Simulation summary

Crystal	System	Functional	Remark	E$_a$,app (from the gas-phase reactant) [eV]
decomposition of surface-bound NH$_3$ to surface-bound NH$_2$ and H on Mo(110) with 3.6 coadsorbed Br atoms per nm²	cell cross-section 1.12 nm^2	RPBE//rev-vdW-DF2	any barrier to entering the layer is left out	0.32
reaction Ru(EtCp)2* → Ru(EtCp)* + (EtCp)* on Ru(0001) precovered with 10.1 H per nm²	cell cross-section 1.59 nm^2	optB88-vdW//rev-vdW-DF2	the same calculation in rev-vdW-DF2 missed its lab check on clean surfaces' barriers; the search may have missed a lower arrangement of the layer; any barrier to entering the layer is left out; DFT didn't follow the whole path	0.25